First-principles data

Ca2Ga2S5 in P-3m1 by DD-r2SCANH → computed min. direct gap 2.425 eV
KSSeTl in Ima2, +1.5% uniaxial strain along [010] by HSE06 → computed min. direct gap 2.124 eV